The (01-12) facet of titanium disilicide (P6₂22, hexagonal) (C40-type, 15.3 Å-thick slab, p(1×1) relaxation, cut at a 0.44 Å gap between planes, terminations of 1 and 2 outermost Si per surface cell, on the termination with 2 Si per cell, Ti at 0.70 Å depth below the topmost atom) was studied in DFT-r2SCAN (remark: r2SCAN probably overstates the clean faces' magnetism), where its vertical shift from the bulk lattice site (positive towards the vacuum) equals 0.07 angstrom, its displacement parallel to the surface from the ideal bulk site equals 0.19 angstrom, its Bader charge equals 1.25 e and its shortest Ti-Si interatomic distance equals 2.569 angstrom.